First-principles data

[LAK on r2SCAN geometries] low-density non-crystalline InGaZnO4 (mass density 5.24 g/cm³), O atom (neighbours Ga at 1.80 Å (which has 4 O), Ga at 1.94 Å (5 O), Zn at 1.99 Å (3 O); 3.05 Å from the defect) at interstitial H (charge -1; as H on metal; nearest metals Zn at 1.7 Å, Zn at 1.8 Å, Zn at 3.5 Å, Ga at 3.6 Å and In at 3.7 Å) (remark: such values missed their lab check; a learned potential made the glass; usually not the lowest form at this charge; includes a lasting rearrangement of the glass; the sign means little, as η is near 1): nuclear quadrupole coupling constant C_Q of ¹⁷O = 4.34 MHz, electric field gradient asymmetry parameter = 0.96